Computed values

rev-vdW-DF2+U gives yttrium iron garnet (Y3Fe5O12) a highest spin moment of any atom of 4.334 μ_B. Experiment gives it an ordered moment of 3.75 μB (garnet, for Fe, octahedral (a) site, polarized neutron diffraction).